Calculated properties

- Pd$_8$Sn (I4/mmm): r2SCAN lattice constant a 8.367 Å, lattice constant c 3.967 Å, density 11.60 g/cm³, mean distance to the nearest neighbour 2.782 Å, shortest distance between two atoms 2.774 Å
- Rh7Al (Fm-3m), Pd substituting for Rh (next to 2 Al and 10 Rh), 1 in 28: r2SCAN lattice constant a 7.594 Å, mean distance from the doped site to its 12 nearest neighbours 2.702 Å, change in volume per atom 0.256 %
- SmRuGe (P4/nmm): PBEsol lattice constant a 4.269 Å, lattice constant c 6.710 Å, density 8.800 g/cm³, mean distance to the nearest neighbour 2.666 Å, shortest distance between two atoms 2.484 Å
- Tl$_3$BS$_3$ (P2$_1$/m): r2SCAN+rVV10 lattice constant a 5.386 Å, lattice constant b 9.749 Å, lattice constant c 6.653 Å
- 2H-copper aluminum dioxide (P6$_3$/mmc), Ru dopant on an Al site, 12.5% Ru substitution: r2SCAN lattice constant a 2.882 Å, lattice constant c 11.30 Å, mean distance from the doped site to its 6 nearest neighbours 2.032 Å, change in volume per atom 2.667 %
- Pt$_5$Ni$_4$Cu (P4/mmm): PBEsol lattice constant a 2.689 Å, lattice constant c 17.89 Å
- CaIrO3-type magnesium metasilicate: HSE06 lattice constant a 2.679 Å, lattice constant b 9.081 Å, lattice constant c 6.642 Å, density 4.127 g/cm³, mean distance to the nearest neighbour 1.840 Å, mean distance from Si to its 6 nearest neighbours 1.795 Å [measured: MgSiO3 (enstatite (orthorhombic), Pbca): density 3.18 g/cm³ (synthetic)]
- barium polonide (Fm$\bar{3}$m), Sr dopant on a Ba site, sublattice concentration 1/16: r2SCAN lattice constant a 7.182 Å, mean distance from the doped site to its 6 nearest neighbours 3.523 Å, change in volume per atom -0.839 %